La6IrPd3 in P21/c by r²SCAN → DOS(EF) 0.85 per eV per atom
Dy1 Ga3 Ru1 in Pm-3m, no. 221 by r²SCAN → DOS(EF) 0.33 per eV per atom
Ag1 Pd5 in Pmmn, no. 59 by r²SCAN → DOS(EF) 1.13 per eV per atom
Co3 Zn2 in R-3m, no. 166 by r²SCAN → DOS(EF) 0.55 per eV per atom
Cu4 Sc1 Si2 in R-3m, no. 166 by r²SCAN → DOS(EF) 0.38 per eV per atom
Fe1 Mn1 Nb6 in I4/mmm, no. 139 by r²SCAN → DOS(EF) 0.90 per eV per atom
Co1 Rh1 Sc1 Zr1 in F-43m, no. 216 by r²SCAN → DOS(EF) 0.37 per eV per atom
LaMgNi8B2 in P6/mmm by r²SCAN → DOS(EF) 0.27 per eV per atom
Au1 Pd1 Ti6 in Pm-3, no. 200 by r²SCAN → DOS(EF) 0.80 per eV per atom
Cu2 Ga4 Ni1 Sr1 in R-3m, no. 166 by r²SCAN → DOS(EF) 0.33 per eV per atom
Sn2 V1 Zr8 in Immm, no. 71 by r²SCAN → DOS(EF) 0.80 per eV per atom
Ba1 Ca6 Mg6 in Immm, no. 71 by r²SCAN → DOS(EF) 0.90 per eV per atom
Cu1 Ir2 Ru1 in P4/mmm, no. 123 by r²SCAN → DOS(EF) 0.82 per eV per atom
Pd9PtGa2 in P4/mmm by r²SCAN → DOS(EF) 0.90 per eV per atom
In4 Ti2 Zr1 in I4/mmm, no. 139 by r²SCAN → DOS(EF) 0.68 per eV per atom
Ba2 In3 Pt4 in Cmce, no. 64 by r²SCAN → DOS(EF) 0.40 per eV per atom
Ce1 Pa1 Te4 in Imm2, no. 44 by r2SCAN+rVV10 → DOS(EF) 0.24 per eV per atom
Zr3MnPd12 in P4/mmm by r²SCAN → DOS(EF) 0.18 per eV per atom
Hf1 N1 Ta1 Zr2 in P4/mmm, no. 123 by r²SCAN → DOS(EF) 0.56 per eV per atom
Ag3 Ni1 Y4 in P4/mmm, no. 123 by r²SCAN → DOS(EF) 0.65 per eV per atom
Rh2SbTe3 in Pm by r²SCAN → DOS(EF) 0.46 per eV per atom
Au4Sn3Bi in Cmmm by r²SCAN → DOS(EF) 0.44 per eV per atom
Se2 V1 in C2/m, no. 12 by r2SCAN+rVV10 → DOS(EF) 0.47 per eV per atom
Ag1 Pt3 Sn4 Y2 in P-4m2, no. 115 by r²SCAN → DOS(EF) 0.37 per eV per atom
Ti2Cu3 in I4/mmm by r²SCAN → DOS(EF) 0.53 per eV per atom
T2-W5SiB2 by r²SCAN → DOS(EF) 0.48 per eV per atom
Ba3SrAu in Cm by r²SCAN → DOS(EF) 0.76 per eV per atom
Nb6 Ta1 W1 in P4/mmm, no. 123 by r²SCAN → DOS(EF) 1.20 per eV per atom
N2 P3 Th4 in C2/m, no. 12 by r²SCAN → DOS(EF) 0.30 per eV per atom
Ba1 Ga1 Ir1 Ni1 in R3m, no. 160 by r²SCAN → DOS(EF) 0.67 per eV per atom
In1 Pd12 Zr3 in P4/mmm, no. 123 by r²SCAN → DOS(EF) 0.15 per eV per atom
Ag1 Ca3 Pd8 in R3m, no. 160 by r²SCAN → DOS(EF) 0.54 per eV per atom